Simulation summary

PBE0 gives Ga3AlAsSb3 (Pmm2) a calculated bandgap of 1.41 eV.
r2SCAN+D4 predicts that Ba4As2HBr (R-3m, no. 166) (+3% biaxial strain parallel to (0001)) has a static dielectric constant of 15.4.